PET-OMat-S+D3(BJ) (machine-learned potential) gives VSeSN3Cl2 in P-1, No. 2 a shear modulus (Hill average) of 10.93 GPa, a Young's modulus (Hill average) of 27.11 GPa, a highest zone-centre vibration of the computed cell of 987.0 cm⁻¹, an energy of mixing from VS2N3Cl2 and VSe2N3Cl2 in the P-1 structure of -9.278 meV/atom and a Poisson's ratio (Hill average) of 0.240.
GW (G0W0 from r2SCAN) gives chlorine incorporated on the selenium sublattice (Cl_Se) (3-fold site) in Cs2BaCd2Se4 in C2/m, No. 12 (1 in 12) a theoretical gap between filled and empty levels of 1.020 eV.
rev-vdW-DF2 predicts that Te4O6ClF3 in P1 has a volume of 15.6 Å³ per atom.
HSEsol predicts that a 2D sheet of LaFI2 has an ionization potential of 7.14 eV.